DFT results

Li2HgSiSSe3 (#1), P1 ordered phase, 50% dissimilar pairs
functional: PET-OMat-S (machine-learned potential)
formation energy: -0.8 eV/atom

InGaS3 (R3m)
functional: optB88-vdW
remark: doubtful: it includes the strain energy of another functional's geometry
formation energy: -0.7 eV/atom

CaSbSe3 (#148)
functional: N12
remark: doubtful: it includes the strain energy of another functional's geometry
formation energy: -0.7 eV/atom

InGa3AsP3 (#38)
functional: MS2
remark: doubtful: it includes the strain energy of another functional's geometry
formation energy: -0.3 eV/atom